HgTi(AsO₄)₂ (space group C2/m) by r2SCAN+rVV10 → volume 13.9 Å³/atom
Y₃Ni (space group Pnma), spin-unpolarized by r²SCAN → enthalpy of formation -0.20 eV atom⁻¹
HfNF (space group Fmmm) by HSE → calculated bandgap energy 2.98 eV
ZrGeTe (space group I4/mmm) by r²SCAN → magnetic moment 0.00 Bohr magnetons per atom
CaLa₂Se₄ (space group I4̄2d) by r²SCAN → enthalpy of formation -2.33 eV atom⁻¹
WP₂ (space group C2/m) by r²SCAN → D_calc 9.26 g/cm3, energy relative to competing phases 21 meV atom⁻¹, DOS at the Fermi level 0.25 per eV per atom; vs measured: density 9.3 g/cm³ (α)
(111)-oriented Ni₃Si surface (space group Pm3̄m), spin-unpolarized by GGA-PBE → γ_surf 1.92 J m⁻²
Li₂Nb₈Rh₇Pt₂ (space group I4/mmm) by r²SCAN → volume 15.5 Å³/atom
Ba₂TeCl₂ (space group P3̄m1) by r2SCAN+rVV10 → enthalpy of formation -2.65 eV atom⁻¹
Ta₂SeS₂ (space group R3m) by r2SCAN+rVV10 → interlayer slip barrier per unit area 1.85 meV/Å², interlayer slip barrier (harder-to-shear interface if there are two) 1.85 meV/Å²
Cu(111) surface with 2 added C and 3 added O (configuration 795037) by PBEsol → total energy change from the initial state -1.10 eV
PaSb (space group Fm3̄m) by r²SCAN → enthalpy of formation -0.55 eV atom⁻¹
(001)-oriented La₂YIr₃Sn₃ surface (space group Amm2) by GGA-PBE → γ_surf 1.16 J m⁻²
(001)-oriented RbIrGe surface (space group P4/nmm) by GGA-PBE → electron work function 1.78 eV
CrOF (space group Pmmn) by r2SCAN+U+rVV10 → D_calc 4.50 g/cm3, energy relative to competing phases 42 meV atom⁻¹
ZrAlSi (space group I41/amd) by r²SCAN → modulus of elasticity in shear 77 GPa, E-modulus 189 GPa
Sb₂Te₅O₁₆F₈ (space group P1̄) by HSE06+D3 → magnetic moment 0.00 Bohr magnetons per atom
BCl₃ at a temperature of 250 °C by PBE-D3 → reaction energy (oxide surface) -0.57 eV, log10 of the oxide selectivity -3.17, log10 of the saturation exposure for the hole, in Pa·s 1.42
(001)-oriented BaPtAl surface (space group P4/nmm) by r2SCAN+rVV10 → electron work function 2.13 eV
Ag2ZnI4 (space group Fd-3m) by r²SCAN → magnetic moment 0.00 Bohr magnetons per atom
K₃W₂Co₄As₆ (space group Immm) by r²SCAN → D_calc 6.23 g/cm3, energy relative to competing phases 29 meV atom⁻¹, cohesive energy 3.96 eV atom⁻¹, DOS at the Fermi level 0.31 per eV per atom
AlWReO₈ (space group P2₁/m) by r²SCAN → enthalpy of formation -2.27 eV atom⁻¹
DyNi₁₂B₆ (space group R3̄m) by r²SCAN → enthalpy of formation -0.40 eV atom⁻¹
SnS:Na (N_Na = 10^19.6 cm⁻³, T_growth = 500 °C, anion share = 0.8) by HSE (33% exact exchange) with charged-cell correction → acceptor ionization energy EA 0.00140 eV